First-principles data

At the r²SCAN on r²SCAN+rVV10 geometries level, a surface N atom (bonded to 2 Si, and to C of the adsorbate; 0.2 Å below the adsorbate-free surface's top heavy atom) beside reacted hexafluorobutadiene (split into C2F3 (on N and Si), C2F2 (on N and Si) and F (on Si)) on bare β-Si3N4(0001) (coverage 0.67 per nm²) (remark: the surface is metastable, as it has a lower form; other products may be lower; less sure, as electrons probably drifted into a level that the hole pulls down) shows a Bader charge of N (with the core hole, counting its charge) of -1.50 e.